Calculated properties

* BiP5 in P21: hybrid DFT (HSE06) calculated band-gap energy 0.2 eV
* LaCu7O12 in Im-3, No. 204, temperature: 300: Boltzmann equation in PET-OMat, on a structure that the potential relaxed and DFT didn't (remark: without scattering by spins) κ_ph,b (300 K, MLIP + BTE) 9.41 W/m·K, phonon thermal conductivity along the c axis at 300 K from the BTE with an ML potential 9.41 W/m·K